1. 4H-carborundum, Mg$_{\mathrm{Si}}$-P$_{\mathrm{C}}$ pair, 4H polytype, charge +1, spin 1, on the quasi-cubic site of C and the quasi-cubic site of Si, about Cs symmetry, nucleus: C with 4 Si at 1.87 to 1.90 Å, 2.85 Å from the atom with the most spin, mean of 2 alike: PBEsol on HSE06 geometries ¹³C isotropic hyperfine parameter a$_{iso}$ 3.78 MHz, ¹³C anisotropic hyperfine parameter b (A∥ = a + 2b) 2.73 MHz, integrated spin magnetization in the atom's Voronoi volume 0.056 electrons
2. Zr–O bond scission in aqueous Zr(OH)$_3$-OZr(OH)$_3$, a molecular model of ZrO$_2$, by H2O with the aid of NH$_3$, hydrolysis in 1 M etchant with 3 extra explicit solvent waters: r2SCAN-D4/SMD//B3LYP-D4 (remark: this method missed its lab check; includes the metal's uptake of water; the metal may hold too few waters; forms with a further bridge, which can be much lower, were left out) Gibbs free energy of the reactant complex relative to the separated reactants at 25 °C -91.7 kJ/mol, Gibbs energy ΔG of the post-reactive complex relative to the reactants at infinite separation (25 °C) -51.6 kJ/mol
3. amorphous Ga-Zn oxide (Ga:Zn = 5:1), Ga atom (bonded to 4 O; 2.81 Å from the defect) at an O vacancy (charge 0; the missing O was bonded to 2 Ga and 1 Zn; nearest metals Ga at 1.4 Å, Ga at 1.6 Å, Zn at 2.3 Å, Ga at 2.8 Å and Ga at 3.2 Å): HSE06 on r2SCAN geometries (remark: such values missed their lab check; a learned potential made the glass) nuclear quadrupole coupling constant C_Q of ⁷¹Ga 24.6 MHz
4. C on the N site at the (11$\bar{2}$1) twin boundary in WC-type TaN, N-site substitution at the site of greatest compression, GB area per solute 0.66 nm²: r2SCAN (remark: not checked against measurements) solute binding energy relative to a substitutional site in bulk TaN, negative if bound -0.08 eV
5. the reaction MoH2(EtCp)2* → MoH(EtCp)2* + H* on Mo(110) precovered with 9.1 H per nm², 1.75 nm² cell: r2SCAN+rVV10//rev-vdW-DF2 (remark: the same calculation in rev-vdW-DF2 missed its lab check on clean surfaces' barriers; an adsorbate's ring lies on the surface, and has nearly left its metal) barrier height from the adsorbed reactant to the transition state 0.27 eV
6. the reaction H2* → 2 H* on Rh(211) precovered with 2.2 hfac per nm², 1.78 nm² cell, hfac: hexafluoroacetylacetonate: rev-vdW-DF2 (remark: this method missed its lab check on clean surfaces' barriers; the layer rearranges into a lower form than its reference; the search may have missed a lower arrangement of the layer) reverse activation barrier from the separately adsorbed products 0.59 eV
7. rutile titanium(IV) oxide (space group P4$_2$/mnm, no. 136), Mo$_{\mathrm{Ti}}$ center, charge -1, spin 3/2, about D2h symmetry, nucleus: O with 3 Ti at 1.93 to 2.02 Å, 3.48 Å from the atom with the most spin, mean of 4 alike: DD-PBE0 on HSE06 geometries a$_{iso}$(¹⁷O) -0.33 MHz, uniaxial hyperfine constant b of the oxygen-17 nucleus (A∥ = a + 2b) -0.23 MHz, integrated spin magnetization in the atom's Voronoi volume 0.000 electrons
8. V_Ga near the Al$_2$O$_3$/In$_{0.5}$Ga$_{0.5}$As(110) interface, interface 1 (Al$_2$O$_3$ on the upper (110) face of In$_{0.5}$Ga$_{0.5}$As), 1.0 Å into In$_{0.5}$Ga$_{0.5}$As, bonded to 3 As + 1 O: HSE06 (remark: one site in one model) net spin polarization N↑ − N↓ in charge state 0 1 Bohr magnetons, d$_{min}$(O-As) across the vacancy, q = 0 3.17 angstrom, largest Hirshfeld atomic magnetic moment, on As, in charge state 0 0.73 Bohr magnetons
9. Si•(O₂Si) dangling bond near the Si(111)/SiO$_2$ boundary, 1.4 Å into the amorphous SiO2 from interface 1, total charge +1, reaction: Si-H + H in a bond of the channel → bare Si + H2: r2SCAN + transition-state theory with a kT/h prefactor (remark: one path at one site in one model; the same calculation in HSE06 missed its lab check) log10 of the ZPE-corrected reverse rate constant in s⁻¹ at 125 °C 1.5, log10 of the ZPE-corrected reverse rate constant in s⁻¹ at 400 °C 6.4
10. dissociation of adsorbed cyclo[C(CH$_2$CH$_3$)(SiI)CHCHCHCH] into adsorbed EtCp and SiI on the Co/Si-terminated (110) surface of CoSi$_2$: optB88-vdW//rev-vdW-DF2 (remark: not checked against measurements) reaction energy relative to isolated adsorbed species, without coadsorbate interactions -0.11 eV
11. layered hexagonal phase of Al$_{0.67}$Sc$_{0.33}$N containing calcium at 8.33% and hafnium at 8.33% of the cation sites, constrained to stay flat, zero stress, one Al$_{24}$Sc$_{16}$Hf$_4$Ca$_4$N$_{48}$ special quasirandom structure (SQS): r2SCAN+rVV10 V/N$_{cation}$ 23.64 Å3, unit-cell c/a ratio 1.249
12. wurtzite AlN (space group P63mc), Zr on Al's site next to a vacancy of Al, charge +1, spin 3/2, about Cs symmetry, nucleus: N with 3 Al at 1.87 to 1.89 Å, with the most spin, mean of 2 alike: HSE06 (remark: the ground state is unsure) smallest-magnitude principal value of the ¹⁴N hyperfine tensor -3.06 MHz, nitrogen-14 hyperfine interaction tensor eigenvalue with the middle absolute value -3.12 MHz, A(¹⁴N) principal value (largest in magnitude) 34.5 MHz, part of the ¹⁴N hyperfine constant a$_{iso}$ due to core-electron spin polarization -12.5 MHz
13. AlSc (space group Pm$\bar{3}$m, no. 221), Fe$_{\mathrm{Al}}$ center: PBEsol on r2SCAN geometries (remark: not checked against measurements) heat of solution of iron (references: bulk Fe and bulk Al) 0.54 eV
14. an N dangling bond (backed by two Si and one Ga) with added F near the interface of Si3N4 on the polar faces of Al0.25Ga0.75N, 1.1 Å into the amorphous Si3N4 from interface 1, the metal face, (0001), of Al0.25Ga0.75N against Si3N4: TASK (remark: one site in one model; one charge is only metastable; the glass itself may hold the carrier; a lower structure may be missing; a nearby site is lower; a lower state of another sort isn't counted; the carrier is trapped on other atoms nearby; the same calculation in HSE06 missed its lab check) E$_t$ − E$_v$ (+1/0), Al$_{0.25}$Ga$_{0.75}$N 0.43 eV
15. one Cd atom on free-standing pristine monolayer GaS: r2SCAN+rVV10 (remark: this method missed its lab check) E$_{sheet}$ + E$_{free}$ atom − E$_{sheet}$+atom at the most stable site 0.15 eV, transition-state energy for penetration relative to the free atom 2.56 eV, E$_f$ at the lowest-energy site (μ_Cd = bulk Cd) 1.18 eV, formation energy of the pass-through transition state, referenced to bulk Cd 3.89 eV
16. α-cristobalite SiO$_2$ (101) slab, NH$_2$ coverage 4.9 nm⁻², etch step (*O)3Si(NH2) + HF(g) + H2O(g) → (*O)3SiF + H2O(g) + NH3(g) (HF replacing NH2, with H2O as the proton's relay), supercell cross-section 1.63 nm²: RPBE//r2SCAN+rVV10 (remark: r2SCAN+rVV10 missed its lab check on barriers; the surface is metastable, as it has a lower form) reaction barrier measured from the adsorbed initial state 0.88 eV, TS energy relative to isolated reactants 0.14 eV, backward barrier from the surface-bound products 1.14 eV, effective barrier (largest energy rise from an earlier to a later state along the pathway, including desorption) 0.88 eV
17. adsorbed CH$_3$N(CH$_3$)CH$_2$CHN(CH$_3$)CH$_3$ on Al-terminated NiAl(100): RPBE//rev-vdW-DF2 (remark: the same calculation in rev-vdW-DF2 missed its lab check) E$_f$ [CH$_4$(g)/NH$_3$(g)/H$_2$(g) reference] 6.90 eV
18. an extra Ti atom in amorphous Ta50Si20N30, relaxed from the largest voids, mean over sites: RPBE on r2SCAN geometries (remark: not checked against measurements; a learned potential made the glass; an estimate, as the glass settled further at some sites) solution energy with respect to elemental bulk Ti -0.88 eV
19. C-type (bixbyite) In$_2$O$_3$(111) without adsorbates, C atom (bonded to 2 H, N and C; C-N 1.46 Å, C-C 1.53 Å; one of 3 alike) of intact adsorbed Hf(NEtMe)4, θ = 0.56 nm⁻²: r2SCAN+rVV10 minimum C–H bond length 1.09 angstrom, largest bond length d(C–H) 1.10 angstrom, vertical distance above the highest heavy atom of the adsorbate-free surface 4.1 angstrom
20. a single Ti adatom at a B step (with a triangular microfacet) of Ir(111): RPBE (remark: the same calculation in r2SCAN+rVV10 missed its lab check on barriers) upper-terrace diffusion barrier (hopping) 0.359 eV, migration barrier along the step bottom, by hopping 0.326 eV, activation energy for hopping down over the step edge, starting at the upper edge 0.603 eV, ES barrier for descent by hopping, E$_{saddle}$(step) − E$_{saddle}$(terrace) 0.366 eV, step-edge exchange barrier for downward transport, referenced to the adatom at the upper edge 0.683 eV, ES barrier for descent by exchange, E$_{saddle}$(step) − E$_{saddle}$(terrace) 0.446 eV
21. hexagonal lanthanum sesquioxide, Hf$_{\mathrm{La}}$-Sr$_{\mathrm{La}}$ pair, charge +1, spin 1/2, about C1 symmetry, nucleus: La with 7 O at 2.33 to 2.75 Å, 2.66 Å from the atom with the most spin: DD-PBE0 on HSE06 geometries (remark: a lower, rearranged state exists; the isotropic part lacks core polarization) ¹³⁹La Fermi contact hyperfine coupling 6.08 MHz, anisotropic ¹³⁹La hyperfine coupling constant b (A∥ = a + 2b) 17.5 MHz
22. a-Y$_2$Si$_2$O$_7$, one He atom, at one cell's bottleneck, in a ring of 2 Y, 2 Si and 4 O atoms, centred 1.67 Å from the nearest atom of the undisturbed glass, closest contact He to O 2.11 Å, at the transition state: r2SCAN+rVV10 (remark: a learned potential made the glass) Bader atomic charge Q(He) -0.05 e, Δr$_{max}$ of the host atoms 0.47 angstrom, glass strain energy 0.32 eV
23. Cl-substituted 2H-WS$_2$ (P63/mmc, 1.56% of S replaced, N_Cl = 5.7×10²⁰ cm⁻³), bulk layered crystal, periodic neutral dopants, undoped r2SCAN+rVV10 lattice, site symmetry m, no SOC: LAK on r2SCAN+rVV10 geometries (remark: not checked against measurements; another form is close in energy, and other methods may prefer it) VBM shift upon doping, with host-core alignment -0.014 eV, unfolded weight at the valence band edge E$_v$ 99 %, chlorine character of the valence band edge 0.2 %, valence band edge spin splitting (minority minus majority) 0.020 eV, shift of the conduction band minimum on doping, referenced to the host atomic cores -0.032 eV, Bloch spectral weight of the CB edge 87 %
24. Cd-doped wurtzite ZnO with Cd on 8.33% of cation sites, (0001) film, ε$_{xx}$ = ε$_{yy}$ = 0%, single SQS cell (Zn$_{44}$Cd$_4$O$_{48}$), single ferroelectric domain: r2SCAN (remark: not checked against measurements) second-order elastic constant C11 201 GPa, second-order elastic constant C12 126 GPa, second-order elastic constant C13 111 GPa, second-order elastic constant C33 208 GPa, second-order elastic constant C44 36 GPa
25. silicon carbodiimide nitride (Si$_2$CN$_4$) (space group Aea2, no. 41), Rh$_{\mathrm{C}}$ center: r2SCAN with HSE06 band edges (remark: less sure for a partly filled d or f shell; the host's gap may be too narrow) E(+1/0) - E$_{VBM}$ 1.86 eV, E$_{CBM}$ - E(+1/0) 3.91 eV, E(0/-1) - E$_{VBM}$ 2.81 eV, E$_{CBM}$ - E(0/-1) 2.96 eV, E(-1/-2) - E$_{VBM}$ 3.90 eV, E$_{CBM}$ - E(-1/-2) 1.87 eV
26. Mg-doped polar orthorhombic Hf$_{0.5}$Zr$_{0.5}$O$_2$ (Pca2₁) with Mg on 6.25% of cation sites and charge-compensating vacancies on 3.12% of O sites, (111) epitaxial film, biaxial strain of 0%, alloy modelled by one Hf$_{15}$Zr$_{15}$Mg$_2$O$_{62}$ SQS, spatially uniform switching where the spacer layers turn polar and the polar layers turn into spacers: PBEsol (remark: not checked against measurements) transition-state energy for polarization switching, relative to the initial polar state 50.8 meV per formula unit, end-point energy difference of the switching path (final minus initial) at fixed dopant arrangement 38.9 meV per formula unit, half of the polarisation reversal 2P_s along the c-axis 45.6 μC cm⁻²
27. ordered In$_{0.25}$Al$_{0.75}$P (space group P$\bar{4}$3m, no. 215), Ir$_{\mathrm{In}}$ center, ordered alloy: DD-RSH-CAM max. stable charge state q 2 e
28. adsorbed CH$_3$N(CH$_3$)CH$_2$CH$_2$NCH on Al-terminated Ni$_2$Al$_3$(10$\bar{1}$1): RPBE//rev-vdW-DF2 (remark: the same calculation in rev-vdW-DF2 missed its lab check) E$_f$ [CH$_4$(g)/NH$_3$(g)/H$_2$(g) reference] 5.81 eV
29. 5-fold site on the FeF$_3$(01$\bar{1}$2) surface, reaction Fe* + F* + Sn(acac)2(g) → Fe(acac)* + SnF(acac)(g) at a top Fe atom (originally bonded to 5 F), 1.33 nm^2 surface supercell: rev-vdW-DF2//r2SCAN+rVV10 (remark: not checked against measurements) reaction energy of ligand uptake -1.12 eV
30. As vacancy with added H near the Al$_2$O$_3$/As-terminated GaAs(001) interface, d = 0.7 Å into GaAs, interface 1: upper As-term. GaAs(001)/Al$_2$O$_3$: r2SCAN (remark: one site in one model; the glass itself may hold the carrier; includes a wider rearrangement of the stack; its depth differs with its charge; the same calculation in HSE06 missed its lab check) E$_t$ − E$_v$ (-1/-2), GaAs 0.62 eV
31. the reaction MoBr4(g) + 3 SiH3CH3(g) → MoSi2(s) + SiBr4(g) + 3 H2(g) + 3 CH4(g): optB88-vdW//rev-vdW-DF2 (remark: this method missed its lab check, putting depositions too far uphill) ΔE$_{rxn}$ (electronic) -4.02 eV, reaction free energy at 200 °C with each gas at 1 bar -5.06 eV, reaction free energy at 300 °C with each gas at 1 bar -5.28 eV, reaction free energy at 400 °C with each gas at 1 bar -5.50 eV
32. a-In-Zn-O (cation ratio In:Zn = 1:2), O atom (neighbours Zn at 1.96 Å (which has 5 O), Zn at 1.97 Å (4 O), In at 2.13 Å (6 O), In at 2.25 Å (6 O)), pristine structure from quench run 5: HSE06 ΔSCF on r2SCAN geometries (remark: not checked against measurements; a learned potential made the glass) O 1s core-level binding energy shift relative to the O average in the defect-free film -0.48 eV